{"formula": "Zr2AuZn3", "sg": "R-3m", "xc": "DFT (PBEsol)", "calculated energy band gap [eV]": 0.00}